## Ca2MnI6 (space group R-3)
rVV10 results
K_0: 18 GPa

## NaAg2Cl3(100) slab (space group I4/mmm, tetragonal), 7.8 Å thick film
r2SCAN+rVV10 results
valence band maximum below the vacuum level: 5.65 eV

## YNi2Zn (space group Pmma, orthorhombic)
hybrid DFT (HSE06) results
average DOS within approximately ±0.4 eV of the Fermi level: 0.473 states/eV per atom

## La2Pd4GaAs3 (space group C222, orthorhombic), Pd-site In (site 3 of 3), 1 of 12 replaced
r2SCAN+D3(BJ)-ATM results
ΔE_sub: 1.53 eV

## KCr4O8 (space group I4/m)
OFR2 results
average DOS within approximately ±0.4 eV of the Fermi level: 0.315 states/eV per atom
DOS spin polarization near E_F: 100 %
largest atomic spin magnetic moment: 2.286 μ_B

## Ta3Nb2V2N7 (space group P3m1), Bi substituting for Ta (site 3 of 3), 8.33% Bi
hybrid DFT (HSE06) results
calculated energy separation between the highest filled and lowest empty states: 0.058 eV

## BaRh2Zn(11-20) slab (space group R-3m, rhombohedral), 6.6 Å thick film
HSEsol results
WF: 3.20 eV

## Mn2GeI6 (space group P-31m, trigonal)
rVV10 results
remark: not the ground state
mean atomic volume: 34.6 Å^3/atom